DFT results

compound & space group & functional & remark & result \\
\hline
Au$_3$Ta & P4/mmm & LDA & - & average DOS within approximately ±0.2 eV of the Fermi level 0.511 states/eV per atom; mean Fermi speed 6.911 10⁵ m/s \\
antiperovskite InEr₃C & - & HSE06 & not the ground state & average DOS within approximately ±0.2 eV of the Fermi level 0.075 states/eV per atom; spin polarization around the Fermi energy 6.16 %; largest on-site spin moment 2.981 Bohr magnetons \\